Calculated properties

According to r2SCAN, Rh$_{3}$Cd$_{2}$In intermetallic [P4/mmm] has a volume of 16.3 Å³/atom.
At the LDA (VWN) level, Co$_{4}$Cu$_{3}$ intermetallic [I4/mmm] shows a density of states within about 0.2 eV of the Fermi level of 1.078 states/eV per atom, a spin polarisation near the Fermi level of -65.26 % and a largest spin moment on one atom of 1.522 μB.